DFT results

Within Boltzmann equation in PET-MAD, on a structure that the potential relaxed and DFT didn't, cubic K4Zn6Ga4SnSb12 (space group I-43m) (temperature: 300) is found to have an average κ_L at 300 K (MLIP, BTE) of 1.46 W m-1 K-1, a largest eigenvalue of the κ_l tensor at 300 K (MLIP + BTE) of 1.46 W m-1 K-1, a lattice contribution to the thermal conductivity at 300 K, minimized over direction (Boltzmann equation, ML interatomic potential) of 1.46 W m-1 K-1, a ratio of κ_L along the most conductive direction to that along the least conductive at 300 K (Boltzmann transport, ML interatomic potential) of 1.00, a direction-averaged LTC in the isotopically pure limit at 300 K (MLP-based phonon BTE) of 1.46 W m-1 K-1 and an average phonon linewidth as a percentage of frequency at 300 K from a BTE calculation with a machine learning potential (MLP) of 2.06 %.
Within GGA-PBEsol, the (10-10) surface of D019 Ti3In (space group P63/mmc) is found to have a work function φ of 4.22 eV.
Within HSE, tetragonal PdPt4S5 (space group P4_2/mmc) (temperature: 300) is found to have a lattice thermal conductivity along the most conductive direction at 300 K from the Boltzmann transport equation with HSE06 of 66.74 W m-1 K-1, an isotopically pure mean κ_L at 300 K (HSE06, BTE) of 60.04 W m-1 K-1, a relative weight of the four-phonon channel in the scattering of phonons that carry heat, from HSE06-based Boltzmann transport at 300 K of 7.0 %, a κ-weighted median phonon MFP (HSE06, BTE, 300 K) of 174.6 nm, a lattice thermal conductivity along the a axis at 300 K from the Boltzmann transport equation with HSE06 of 66.74 W m-1 K-1 and a phononic thermal conductivity κ_ph parallel to the crystallographic b axis at 300 K from the BTE at the HSE06 level of 66.74 W m-1 K-1.
hexagonal Tb2ScNi6Al9 (space group P6/mmm) was studied in r²SCAN, where its resistivity ρ at 300 K equals 21.6 μΩ·cm.
monoclinic TlSbTe2 (space group P2_1/c) was studied in r2SCAN+rVV10, where its ρ_calc equals 7.10 g/cm3, its energy above the lowest-energy combination of other phases equals 32 meV per atom and its atomization energy per atom equals 2.73 eV atom⁻¹. When TlSbTe2 (R-3m) is measured, the density is 7.26 g/cm³.
monoclinic GaMo2O6 (space group Pc) was studied in r2SCAN+U, where its enthalpy of formation equals -2.04 eV atom⁻¹.
Within r²SCAN, cubic TaRu3B (space group Pm-3m) is found to have a cell volume per atom of 13.2 Å³/atom.
Within r2SCAN+U, monoclinic TiV2O7 (space group C2) is found to have a ρ_calc of 3.62 g/cm3 and an energy above the lowest-energy combination of other phases of 53 meV per atom.
Within r²SCAN, hexagonal Cr2GaB (space group P6_3/mmc) is found to have a ρ_calc of 6.66 g/cm3, an energy above the lowest-energy combination of other phases of 289 meV per atom, an atomization energy per atom of 3.99 eV atom⁻¹ and a DOS at E_F of 0.64 per eV per atom.
Ni4Nb2O9 (space group Pnna) was studied in r2SCAN+U, where its calculated direct band gap equals 2.94 eV.
A (112) slab of orthorhombic CsSnBi (space group Cmc2_1) was studied in r²SCAN, where its E_surf equals 0.16 J/m2.
Ir3Ga3Ge4 (space group Im-3m) was studied in r²SCAN, where its magnetic moment equals 0.00 μ_B/atom.
Pt2TeSe (space group R3m) was studied in r²SCAN, where its enthalpy of formation equals -0.31 eV atom⁻¹.
monoclinic Pb2SnTa4O13 (space group Cm) was studied in GGA-PBEsol, where its magnetic moment equals 0.00 μ_B/atom.
Within r²SCAN, orthorhombic Cs2GaP (space group Fmmm) is found to have a bulk modulus B of 15 GPa.
Within r²SCAN, trigonal YScPo2 (space group P-3m1) is found to have a ρ_calc of 7.58 g/cm3, an energy above the lowest-energy combination of other phases of 41 meV per atom, an atomization energy per atom of 4.19 eV atom⁻¹ and a DOS at E_F of 0.65 per eV per atom.